{"compound": "low-density amorphous InGaZnO4 (5.24 g/cm³)", "system": "O atom (bonded to 1 Ga and 3 Zn; 3.07 Å from the defect) at an O vacancy holding one H (charge +1; as H on metal; the missing O was bonded to 1 Ga and 2 Zn; nearest metals Ga at 1.6 Å, Zn at 2.0 Å, Zn at 2.1 Å, Zn at 3.4 Å and Ga at 3.6 Å)", "method": "r2SCAN", "remark": "such values missed their lab check; a learned potential made the glass", "quadrupole coupling C_Q of ¹⁷O [MHz]": -1.56, "field-gradient asymmetry η": 0.72}
{"compound": "SiO2 (amorphous, surface OH: 4.1 nm⁻²)", "system": "band of the antisymmetric Si-O stretch of O bonded to two Si (one mode per cell) at the reacting site after the step O-H* + SiCl4 → O-SiCl3* + HCl, cell area 1.5 nm²", "method": "PBEsol", "remark": "not checked against measurements; one small patch, and a learned potential made the glass; the product may have lower forms", "infrared intensity (per cell, field normal to the surface) [km/mol]": 290}
{"compound": "gaseous InH3(OMe2)", "system": "name: (dimethyl ether)trihydridoindium", "method": "ωB97X-D3(BJ)", "Hirshfeld charge on the In atom [e]": 0.31, "Hirshfeld charge on each lone H on the central In [e]": -0.17, "Hirshfeld charge on the dimethyl ether ligand [e]": 0.20}
{"compound": "gas-phase dissociation MoCp2F → MoCpF + Cp", "method": "B2GP-PLYP-D3(BJ)//ωB97X-D3(BJ)", "remark": "not checked against measurements", "bond dissociation energy at 0 K [eV]": 3.58}
{"compound": "lanthanum-doped wurtzite AlN (16.7% of cation sites)", "system": "(0001) layer under equibiaxial strain of -3%, one Al40La8N48 special quasi-random cell, domain-wall-free polarity inversion through the h-BN-like layered structure", "method": "PBEsol", "remark": "not checked against measurements", "switching barrier [meV per formula unit]": 480.4, "energy of the reversed state relative to the start, with the dopants left in place [meV per formula unit]": 9.9, "spontaneous polarization (half the charge switched along c) [μC/cm²]": 135.6}
{"compound": "aqueous protolysis reaction [Fe(C6H5N3)(H2O)5]³⁺ ⇄ [Fe(C6H5N3)(OH)(H2O)4]²⁺ + H⁺", "system": "ligand, in any protonation state: benzotriazole", "method": "ωB97M-V/C-PCM//B3LYP-D4 with no outer waters and a literature proton hydration energy", "remark": "the same calculation in ωB97M-V/SMD missed its lab check", "pKa at 25 °C": -15.5}
{"compound": "wurtzite BeO", "space_group": "P63mc", "system": "vacancy on O's site, neutral, 1e20 defects/cm³, averaged over directions", "method": "r2SCAN + T-matrix and Boltzmann transport", "remark": "this method missed its lab check; a lower structure may have been missed; this charge state may not be the stable one", "lattice thermal conductivity at 200 K [W/(m K)]": 376, "lattice thermal conductivity at 400 K [W/(m K)]": 168, "lattice thermal conductivity at 600 K [W/(m K)]": 110}
{"compound": "Mo(110) (clean surface)", "system": "inhibitor layer of isopropanol (bound by iPrOH → C3H7O* + ½ H2), 1.54 nm² supercell", "method": "optB88-vdW//r2SCAN+rVV10", "remark": "r2SCAN+rVV10 missed its lab check on layers' densities and losses; the full layer's count is a toss-up", "reaction energy per added molecule (from 3.3 to 3.9 per nm²) [eV]": -1.65, "reaction energy per added molecule (from 3.9 to 4.6 per nm²) [eV]": -0.75}
{"compound": "W(110) (clean surface)", "system": "reaction [C4H10O3P]H* + Hf(OtBu)4 → [C4H10O3P]Hf(OtBu)3* + tBuOH (Hf(OtBu)4 = tetrakis(tert-butoxo)hafnium) at a full inhibitor layer of butylphosphonic acid (bound by BuPO3H2 → PC4H10O3* + ½ H2; 5.4 per nm²), less one molecule per cell,, 10 Pa gas pressure, 1.48 nm² cell", "method": "transition-state theory on optB88-vdW//r2SCAN+rVV10", "remark": "not checked against measurements; a product has no bond to the surface, and might desorb; the reference layer relaxed to a lower form; with estimated vibrations", "Arrhenius activation energy of desorption of the gaseous product (250 °C) [eV]": 1.01, "log10 of the rate constant of desorption of the gaseous product in s⁻¹ (250 °C)": 6.7}
{"compound": "reaction cyclo[CH(SiCl2)CHCHCHCH]* → cyclo[CH(SiCl)CHCHCHCH]* + Cl* on Si-terminated hexagonal MoSi2(10-11)", "method": "RPBE//rev-vdW-DF2", "activation barrier from the adsorbed reactant [eV]": 0.17}
{"compound": "IrAl", "space_group": "Pm-3m, #221", "system": "suspended (100)-oriented film, 3.14 nm in thickness,, 21 atomic layers thick, Al-terminated top and bottom, current in the [010] direction at 300 K, site-projected within atomic spheres", "method": "r2SCAN", "remark": "magnetic here, unlike the bulk, perhaps spuriously", "share of the ballistic conductance (layer 7 from the top, Al) [%]": 0.4, "share of the ballistic conductance (layer 8 from the top, Ir) [%]": 8.7, "share of the ballistic conductance (layer 9 from the top, Al) [%]": 0.4, "share of the ballistic conductance (layer 10 from the top, Ir) [%]": 8.8, "share of the ballistic conductance (layer 11 from the top, Al) [%]": 0.4}
{"compound": "electron-attachment-induced fragmentation of vapor-phase NbBr5 into NbBr4⁻ and neutral Br", "method": "ωB97M-V//ωB97X-D3(BJ)", "remark": "not checked against measurements; far from the other functionals", "thermochemical threshold energy at 0 K [eV]": -1.04}
{"compound": "gaseous SrO⁻", "system": "doublet, anion of: strontium monoxide", "method": "ωB97X-D3(BJ)", "Hirshfeld charge on the Sr atom [e]": -0.12, "Hirshfeld charge on the O atom [e]": -0.88, "Hirshfeld spin population on the Sr atom": 0.99, "Hirshfeld spin population on the O atom": 0.01}
{"compound": "niobium-doped 2H-MoSe2 (P63/mmc) at a doping concentration of 2.0×10²¹ cm⁻³ (12.5% of Mo sites)", "system": "layered bulk crystal, periodically repeated neutral dopants, lattice parameters fixed at the undoped r2SCAN+rVV10 values", "method": "r2SCAN on r2SCAN+rVV10 geometries", "remark": "the same calculation in HSE06 missed its lab check", "change from spin-orbit coupling in the optical effective mass (undoped host with as many holes in rigid bands) [%]": 5}
{"compound": "TaSi2", "space_group": "P6222, #180", "system": "interstitial manganese (Mn_i) diffusion", "method": "PBEsol on r2SCAN geometries", "remark": "not checked against measurements", "migration barrier (along [001]) [eV]": 2.30, "migration barrier (in all three dimensions) [eV]": 2.69, "solution energy at the highest saddle (against bulk Mn) [eV]": 4.27}
{"compound": "a 3-atom Mo cluster on Si(100)-(2×1), with one OH and one H on each dimer, and every OH on the same side of the row", "system": "lowest form found, including any reaction with the surface", "method": "PBEsol", "remark": "the same calculation in r2SCAN+rVV10 missed its lab check; an atom lies within the surface; it reacts with the surface, and a lower structure may well be missing", "energy per atom relative to the bulk metal [eV]": 1.86, "binding energy per atom against free atoms (positive if bound) [eV]": 5.26}